Relaxed structures from a DFT study of these cases, among others:
- a parallel bilayer of MgCl2 on PtSe2 in AbC AbC stacking; sites lettered from the bottom, anions in capitals, strained to a common lattice
- a parallel bilayer of MgCl2 on PtSe2 in AbC BcA stacking; sites lettered from the bottom, anions in capitals, strained to a common lattice
- a parallel bilayer of MgCl2 on PtSe2 midway between AbC AbC and AbC BcA stacking; sites lettered from the bottom, anions in capitals, strained to a common lattice
- a parallel bilayer of MgCl2 on PtSe2 in AbC CaB stacking; sites lettered from the bottom, anions in capitals, strained to a common lattice
- a parallel bilayer of MgCl2 on PtSe2 sliding from AbC AbC to AbC BcA stacking; sites lettered from the bottom, anions in capitals, strained to a common lattice
- a parallel bilayer of MgCl2 on PtSe2 with its upper layer shifted 1/6 of the cell's long diagonal from AbC CaB stacking; sites lettered from the bottom, anions in capitals, strained to a common lattice
- a parallel bilayer of MgCl2 on PtSe2 with its upper layer shifted 5/12 of the cell's long diagonal from AbC CaB stacking; sites lettered from the bottom, anions in capitals, strained to a common lattice
- a parallel bilayer of MgCl2 on PtSe2 with its upper layer shifted 7/12 of the cell's long diagonal from AbC CaB stacking; sites lettered from the bottom, anions in capitals, strained to a common lattice

They can include metastable forms, forms that only their symmetry keeps from distorting, and reference structures, such as a clean host or a free molecule. Many lattices were held, and may come from another functional.

A free-standing sheet (2 Cl, 1 Mg, 1 Pt and 2 Se atoms), relaxed in r2SCAN+rVV10:
6
Lattice="3.1708 -1.8307 0 3.1708 1.8307 0 0 0 23" pbc="T T F"
Se 0 0 6.898
Pt 2.114 0 8.239
Se 4.228 0 9.581
Cl 4.228 0 13.398
Mg 0 0 14.75
Cl 2.114 0 16.101

A free-standing sheet (2 Cl, 1 Mg, 1 Pt and 2 Se atoms), relaxed in r2SCAN+rVV10 with the layers' lateral shift held:
6
Lattice="3.1708 -1.8307 0 3.1708 1.8307 0 0 0 23" pbc="T T F"
Se 0.001 0 7.023
Pt 2.115 0 8.364
Se 4.225 0 9.704
Cl 5.291 0 13.274
Mg 1.055 0 14.625
Cl 3.166 0 15.977

A free-standing sheet (2 Cl, 1 Mg, 1 Pt and 2 Se atoms), relaxed in r2SCAN+rVV10:
6
Lattice="3.1708 -1.8307 0 3.1708 1.8307 0 0 0 23" pbc="T T F"
Se 0 0 7.205
Pt 2.114 0 8.547
Se 4.228 0 9.885
Cl 0 0 13.093
Mg 2.114 0 14.443
Cl 4.228 0 15.795

A free-standing sheet (2 Cl, 1 Mg, 1 Pt and 2 Se atoms), relaxed in r2SCAN+rVV10 with the layers' lateral shift held:
6
Lattice="3.1708 -1.8307 0 3.1708 1.8307 0 0 0 23" pbc="T T F"
Se -0.001 0 7.173
Pt 2.113 0 8.515
Se 4.229 0 9.854
Cl 0.525 0 13.124
Mg 2.643 0 14.475
Cl 4.759 0 15.826

A free-standing sheet (2 Cl, 1 Mg, 1 Pt and 2 Se atoms), relaxed in r2SCAN+rVV10 with the layers' lateral shift held:
6
Lattice="3.1708 -1.8307 0 3.1708 1.8307 0 0 0 23" pbc="T T F"
Se 0 0 7.145
Pt 2.113 0 8.487
Se 4.228 0 9.827
Cl 1.056 0 13.152
Mg 3.171 0 14.502
Cl 5.285 0 15.854

A free-standing sheet (2 Cl, 1 Mg, 1 Pt and 2 Se atoms), relaxed in r2SCAN+rVV10 with the layers' lateral shift held:
6
Lattice="3.1708 -1.8307 0 3.1708 1.8307 0 0 0 23" pbc="T T F"
Se 0.001 0 7.175
Pt 2.114 0 8.516
Se 4.227 0 9.856
Cl 1.588 0 13.123
Mg 3.699 0 14.473
Cl 5.811 0 15.825

A free-standing sheet (2 Cl, 1 Mg, 1 Pt and 2 Se atoms), relaxed in r2SCAN+rVV10:
6
Lattice="3.1708 -1.8307 0 3.1708 1.8307 0 0 0 23" pbc="T T F"
Se 0 0 7.202
Pt 2.114 0 8.543
Se 4.228 0 9.883
Cl 2.114 0 13.096
Mg 4.228 0 14.446
Cl 0 0 15.798

A free-standing sheet (2 Cl, 1 Mg, 1 Pt and 2 Se atoms), relaxed in r2SCAN+rVV10 with the layers' lateral shift held:
6
Lattice="3.1708 -1.8307 0 3.1708 1.8307 0 0 0 23" pbc="T T F"
Se 6.34 0 7.026
Pt 2.113 0 8.367
Se 4.23 0 9.707
Cl 3.164 0 13.271
Mg 5.287 0 14.622
Cl 1.062 0 15.974

A free-standing sheet (2 Cl, 1 Mg, 1 Pt and 2 Se atoms), relaxed in rev-vdW-DF2:
6
Lattice="3.1907 -1.8422 0 3.1907 1.8422 0 0 0 23" pbc="T T F"
Se 0 0 6.922
Pt 2.127 0 8.269
Se 4.254 0 9.616
Cl 4.254 0 13.363
Mg 0 0 14.721
Cl 2.127 0 16.078

A free-standing sheet (2 Cl, 1 Mg, 1 Pt and 2 Se atoms), relaxed in rev-vdW-DF2 with the layers' lateral shift held:
6
Lattice="3.1907 -1.8422 0 3.1907 1.8422 0 0 0 23" pbc="T T F"
Se 0.001 0 7.038
Pt 2.128 0 8.384
Se 4.252 0 9.731
Cl 5.325 0 13.248
Mg 1.061 0 14.605
Cl 3.185 0 15.962

A free-standing sheet (2 Cl, 1 Mg, 1 Pt and 2 Se atoms), relaxed in rev-vdW-DF2:
6
Lattice="3.1907 -1.8422 0 3.1907 1.8422 0 0 0 23" pbc="T T F"
Se 0 0 7.225
Pt 2.127 0 8.573
Se 4.254 0 9.916
Cl 0 0 13.062
Mg 2.127 0 14.418
Cl 4.254 0 15.775

A free-standing sheet (2 Cl, 1 Mg, 1 Pt and 2 Se atoms), relaxed in rev-vdW-DF2 with the layers' lateral shift held:
6
Lattice="3.1907 -1.8422 0 3.1907 1.8422 0 0 0 23" pbc="T T F"
Se -0.001 0 7.188
Pt 2.126 0 8.536
Se 4.256 0 9.881
Cl 0.528 0 13.097
Mg 2.66 0 14.454
Cl 4.789 0 15.811

A free-standing sheet (2 Cl, 1 Mg, 1 Pt and 2 Se atoms), relaxed in rev-vdW-DF2 with the layers' lateral shift held:
6
Lattice="3.1907 -1.8422 0 3.1907 1.8422 0 0 0 23" pbc="T T F"
Se 0 0 7.16
Pt 2.126 0 8.508
Se 4.255 0 9.853
Cl 1.063 0 13.125
Mg 3.191 0 14.482
Cl 5.318 0 15.839

A free-standing sheet (2 Cl, 1 Mg, 1 Pt and 2 Se atoms), relaxed in rev-vdW-DF2 with the layers' lateral shift held:
6
Lattice="3.1907 -1.8422 0 3.1907 1.8422 0 0 0 23" pbc="T T F"
Se 0.001 0 7.182
Pt 2.127 0 8.529
Se 4.254 0 9.874
Cl 1.598 0 13.104
Mg 3.722 0 14.461
Cl 5.848 0 15.818

A free-standing sheet (2 Cl, 1 Mg, 1 Pt and 2 Se atoms), relaxed in rev-vdW-DF2:
6
Lattice="3.1907 -1.8422 0 3.1907 1.8422 0 0 0 23" pbc="T T F"
Se 0 0 7.209
Pt 2.127 0 8.557
Se 4.254 0 9.902
Cl 2.127 0 13.077
Mg 4.254 0 14.433
Cl 0 0 15.79

A free-standing sheet (2 Cl, 1 Mg, 1 Pt and 2 Se atoms), relaxed in rev-vdW-DF2 with the layers' lateral shift held:
6
Lattice="3.1907 -1.8422 0 3.1907 1.8422 0 0 0 23" pbc="T T F"
Se 6.38 0 7.038
Pt 2.126 0 8.384
Se 4.256 0 9.731
Cl 3.184 0 13.248
Mg 5.32 0 14.605
Cl 1.068 0 15.962

A free-standing sheet (2 Cl, 1 Mg, 1 Pt and 2 Se atoms), relaxed in optB86b-vdW:
6
Lattice="3.1869 -1.84 0 3.1869 1.84 0 0 0 23" pbc="T T F"
Se 0 0 6.924
Pt 2.125 0 8.272
Se 4.249 0 9.622
Cl 4.249 0 13.357
Mg 0 0 14.717
Cl 2.125 0 16.076

A free-standing sheet (2 Cl, 1 Mg, 1 Pt and 2 Se atoms), relaxed in optB86b-vdW with the layers' lateral shift held:
6
Lattice="3.1869 -1.84 0 3.1869 1.84 0 0 0 23" pbc="T T F"
Se 0.001 0 7.039
Pt 2.126 0 8.388
Se 4.247 0 9.736
Cl 5.319 0 13.242
Mg 1.06 0 14.602
Cl 3.181 0 15.96

A free-standing sheet (2 Cl, 1 Mg, 1 Pt and 2 Se atoms), relaxed in optB86b-vdW:
6
Lattice="3.1869 -1.84 0 3.1869 1.84 0 0 0 23" pbc="T T F"
Se 0 0 7.221
Pt 2.125 0 8.571
Se 4.249 0 9.916
Cl 0 0 13.062
Mg 2.125 0 14.42
Cl 4.249 0 15.779

A free-standing sheet (2 Cl, 1 Mg, 1 Pt and 2 Se atoms), relaxed in optB86b-vdW with the layers' lateral shift held:
6
Lattice="3.1869 -1.84 0 3.1869 1.84 0 0 0 23" pbc="T T F"
Se 6.373 0 7.186
Pt 2.124 0 8.536
Se 4.251 0 9.882
Cl 0.527 0 13.096
Mg 2.657 0 14.455
Cl 4.783 0 15.814

A free-standing sheet (2 Cl, 1 Mg, 1 Pt and 2 Se atoms), relaxed in optB86b-vdW with the layers' lateral shift held:
6
Lattice="3.1869 -1.84 0 3.1869 1.84 0 0 0 23" pbc="T T F"
Se 0 0 7.159
Pt 2.124 0 8.508
Se 4.25 0 9.855
Cl 1.061 0 13.123
Mg 3.187 0 14.482
Cl 5.312 0 15.841

A free-standing sheet (2 Cl, 1 Mg, 1 Pt and 2 Se atoms), relaxed in optB86b-vdW with the layers' lateral shift held:
6
Lattice="3.1869 -1.84 0 3.1869 1.84 0 0 0 23" pbc="T T F"
Se 0.001 0 7.18
Pt 2.125 0 8.529
Se 4.249 0 9.876
Cl 1.596 0 13.102
Mg 3.718 0 14.46
Cl 5.841 0 15.819

A free-standing sheet (2 Cl, 1 Mg, 1 Pt and 2 Se atoms), relaxed in optB86b-vdW:
6
Lattice="3.1869 -1.84 0 3.1869 1.84 0 0 0 23" pbc="T T F"
Se 0 0 7.208
Pt 2.125 0 8.557
Se 4.249 0 9.903
Cl 2.125 0 13.075
Mg 4.249 0 14.433
Cl 0 0 15.792

A free-standing sheet (2 Cl, 1 Mg, 1 Pt and 2 Se atoms), relaxed in optB86b-vdW with the layers' lateral shift held:
6
Lattice="3.1869 -1.84 0 3.1869 1.84 0 0 0 23" pbc="T T F"
Se 6.372 0 7.04
Pt 2.124 0 8.388
Se 4.251 0 9.736
Cl 3.179 0 13.242
Mg 5.314 0 14.602
Cl 1.068 0 15.96

A free-standing sheet (2 Cl, 1 Mg, 1 Pt and 2 Se atoms), relaxed in LDA:
6
Lattice="3.1492 -1.8182 0 3.1492 1.8182 0 0 0 23" pbc="T T F"
Se 0 0 6.996
Pt 2.099 0 8.316
Se 4.199 0 9.638
Cl 4.199 0 13.333
Mg 0 0 14.67
Cl 2.099 0 16.005

A free-standing sheet (2 Cl, 1 Mg, 1 Pt and 2 Se atoms), relaxed in LDA with the layers' lateral shift held:
6
Lattice="3.1492 -1.8182 0 3.1492 1.8182 0 0 0 23" pbc="T T F"
Se 0.001 0 7.117
Pt 2.1 0 8.438
Se 4.198 0 9.759
Cl 5.253 0 13.212
Mg 1.048 0 14.548
Cl 3.146 0 15.883

A free-standing sheet (2 Cl, 1 Mg, 1 Pt and 2 Se atoms), relaxed in LDA:
6
Lattice="3.1492 -1.8182 0 3.1492 1.8182 0 0 0 23" pbc="T T F"
Se 0 0 7.338
Pt 2.099 0 8.661
Se 4.199 0 9.979
Cl 0 0 12.991
Mg 2.099 0 14.326
Cl 4.199 0 15.661

A free-standing sheet (2 Cl, 1 Mg, 1 Pt and 2 Se atoms), relaxed in LDA with the layers' lateral shift held:
6
Lattice="3.1492 -1.8182 0 3.1492 1.8182 0 0 0 23" pbc="T T F"
Se 0 0 7.294
Pt 2.099 0 8.615
Se 4.2 0 9.934
Cl 0.521 0 13.035
Mg 2.625 0 14.371
Cl 4.726 0 15.706

A free-standing sheet (2 Cl, 1 Mg, 1 Pt and 2 Se atoms), relaxed in LDA with the layers' lateral shift held:
6
Lattice="3.1492 -1.8182 0 3.1492 1.8182 0 0 0 23" pbc="T T F"
Se 0 0 7.263
Pt 2.099 0 8.584
Se 4.199 0 9.904
Cl 1.049 0 13.067
Mg 3.15 0 14.402
Cl 5.249 0 15.738

A free-standing sheet (2 Cl, 1 Mg, 1 Pt and 2 Se atoms), relaxed in LDA with the layers' lateral shift held:
6
Lattice="3.1492 -1.8182 0 3.1492 1.8182 0 0 0 23" pbc="T T F"
Se 0.001 0 7.288
Pt 2.099 0 8.61
Se 4.198 0 9.929
Cl 1.577 0 13.041
Mg 3.674 0 14.377
Cl 5.772 0 15.712

A free-standing sheet (2 Cl, 1 Mg, 1 Pt and 2 Se atoms), relaxed in LDA:
6
Lattice="3.1492 -1.8182 0 3.1492 1.8182 0 0 0 23" pbc="T T F"
Se 0 0 7.322
Pt 2.099 0 8.644
Se 4.199 0 9.963
Cl 2.099 0 13.007
Mg 4.199 0 14.342
Cl 0 0 15.678

A free-standing sheet (2 Cl, 1 Mg, 1 Pt and 2 Se atoms), relaxed in LDA with the layers' lateral shift held:
6
Lattice="3.1492 -1.8182 0 3.1492 1.8182 0 0 0 23" pbc="T T F"
Se 6.298 0 7.121
Pt 2.099 0 8.441
Se 4.2 0 9.762
Cl 3.145 0 13.208
Mg 5.25 0 14.544
Cl 1.053 0 15.879

A free-standing sheet (2 Cl, 1 Mg, 1 Pt and 2 Se atoms), relaxed in r2SCAN+rVV10 with the layers' lateral shift held:
6
Lattice="3.1708 -1.8307 0 3.1708 1.8307 0 0 0 23" pbc="T T F"
Se 3.171 1.829 7.1
Pt 2.113 -0.001 8.441
Se 4.228 0.003 9.781
Cl 1.056 0.452 13.198
Mg 3.171 0.459 14.548
Cl 5.285 0.462 15.9
